First-principles data

DFT-HSE06 run on tetragonal SrHfO3 (I4/mcm), -1.5% uniaxial strain along [110] (remark: doubtful) finished: harmonic average of the effective mass of holes over crystal directions = 1.973 m_e
DFT-r2SCAN run on β-CuCNS (R3m), +0.8% uniaxial strain along [11-20] finished: harmonic average of the effective mass of holes over crystal directions = 0.705 m_e, strain energy E_s = 0.087 meV atom⁻¹, σ (uniaxial, tension positive) = 0.297 GPa
vdW-DF3-opt1 run on As3N5 (C2/c, #15) finished: harmonic average of the effective mass of holes over crystal directions = 0.987 m_e
GLLB-SC run on BaLiBi (P6_3/mmc, #194), sheared by +1.8% between the [0001] and [1-100] axes finished: harmonic average of the effective mass of holes over crystal directions = 0.201 m_e
MS2 run on H8N2ClF (F-43m, #216), under an applied pressure of 2.5 GPa finished: harmonic average of the effective mass of holes over crystal directions = 1.887 m_e
DFT-r2SCAN run on ZrSnSe2S2 (P-4), +1.6% biaxial strain in the (110) plane (remark: doubtful) finished: harmonic average of the effective mass of holes over crystal directions = 2.190 m_e
HSE06+D3 run on paraelectric thiourea (CH4N2S), ε = +2.4% along [001], all other strain components zero (remark: doubtful) finished: harmonic average of the effective mass of holes over crystal directions = 1.532 m_e
DFT (LDA) run on Sb2S3 (R-3c), at 1.5 GPa finished: harmonic average of the effective mass of holes over crystal directions = 0.698 m_e
DFT-r2SCAN run on BaAl2ZrO6 (P2_1/c, #14), (001) plane strained biaxially by +1.2% finished: harmonic average of the effective mass of holes over crystal directions = 1.529 m_e, strain energy E_s = 2.044 meV atom⁻¹, average in-plane stress (tensile positive) = 2.170 GPa
DFT-PBEsol run on ZrTiO4 (Pmmm, #47), ε = +2.4% along [010], all other strain components zero finished: harmonic average of the effective mass of holes over crystal directions = 2.492 m_e, strain energy E_s = 8.157 meV atom⁻¹, σ (uniaxial, tension positive) = 9.551 GPa
DFT (LDA) run on GaAl5P4Sb2 (Cm, #8), with the lattice vectors of GaAl5P4As2 finished: harmonic average of the effective mass of holes over crystal directions = 0.310 m_e
DFT-PBEsol run on LuIn2Ga2N5 (Immm) finished: harmonic average of the effective mass of holes over crystal directions = 0.507 m_e
DFT-r2SCAN run on Ag2CdSiS2Se2 (C2, #5), (001) plane strained biaxially by +1.6% finished: harmonic average of the effective mass of holes over crystal directions = 1.048 m_e, median optical excitation energy = 5.439 eV, strain energy E_s = 2.154 meV atom⁻¹, average in-plane stress (tensile positive) = 0.947 GPa
r²SCAN+D4 run on γ-MgH2, ε = +1.6% along [010], all other strain components zero finished: harmonic average of the effective mass of holes over crystal directions = 1.191 m_e, strain energy E_s = 0.573 meV atom⁻¹, σ (uniaxial, tension positive) = 1.436 GPa
DFT-r2SCAN run on RaAg2SiS4 (I222) finished: harmonic average of the effective mass of holes over crystal directions = 0.474 m_e
DFT-r2SCAN run on Ba3SnHf2O9 (P4/mmm, #123), under an applied pressure of 1.5 GPa finished: harmonic average of the effective mass of holes over crystal directions = 1.347 m_e
DFT-PBEsol run on Na2AgBiS4 (I-4, #82) (remark: doubtful: it relaxed to a cell whose proportions differ from the given one's by over 8%) finished: harmonic average of the effective mass of holes over crystal directions = 0.350 m_e
DFT-r2SCAN run on Pb2SSe, two-dimensional structure, +1.6% equibiaxial in-plane strain (remark: doubtful) finished: harmonic average of the effective mass of holes over crystal directions = 0.282 m_e
r²SCAN+D4 run on Cs2UO2Cl4 (C2/m), +0.75% biaxial strain in the (001) plane (remark: doubtful) finished: harmonic average of the effective mass of holes over crystal directions = 6.157 m_e
DFT-PBEsol run on RbYIn2Br6 (R3, #146) finished: harmonic average of the effective mass of holes over crystal directions = 1.042 m_e
r²SCAN+rVV10 run on ScBN2 (Pmma, #51) finished: harmonic average of the effective mass of holes over crystal directions = 0.595 m_e
GFN1-xTB (tight binding) run on Mo3Se5Te (Cm) (remark: doubtful: it relaxed to a cell whose proportions differ from the given one's by over 8%) finished: harmonic average of the effective mass of holes over crystal directions = 0.781 m_e
DFT-r2SCAN run on Hf2Ge2TiO10 (R3m, #160), with the lattice vectors of Hf2Zr2TiO10 finished: harmonic average of the effective mass of holes over crystal directions = 1.018 m_e
DFT-r2SCAN run on Li12As2BiP (Imm2, #44) (remark: doubtful) finished: harmonic average of the effective mass of holes over crystal directions = 0.429 m_e
TPSS run on BaSr2CaS4 (Cmmm, #65), -3% biaxial strain parallel to (001), zero out-of-plane strain finished: harmonic average of the effective mass of holes over crystal directions = 0.534 m_e
MS0 run on LiBSe2 (I-42d) finished: harmonic average of the effective mass of holes over crystal directions = 0.416 m_e, median optical excitation energy = 6.761 eV
r²SCAN+D3(BJ) run on C8H5IN2O6 (P-1, #2) (remark: doubtful) finished: harmonic average of the effective mass of holes over crystal directions = 5.560 m_e
DFT-r2SCAN run on Ga2B4N3As3 (Amm2, #38) finished: harmonic average of the effective mass of holes over crystal directions = 0.465 m_e
DFT (LDA) run on ZrMo2O8 (P-3m1), at 4.5 GPa finished: harmonic average of the effective mass of holes over crystal directions = 2.174 m_e
DFT (LDA) run on SnCl3Br (Pmn2_1, #31), under an applied pressure of 1 GPa finished: harmonic average of the effective mass of holes over crystal directions = 1.777 m_e
DFT (LDA) run on C3I3P3 (R-3c, #167), under an applied pressure of 3 GPa finished: harmonic average of the effective mass of holes over crystal directions = 0.660 m_e
AM05 run on LiAgAlInS4 (I-4, #82) finished: harmonic average of the effective mass of holes over crystal directions = 1.547 m_e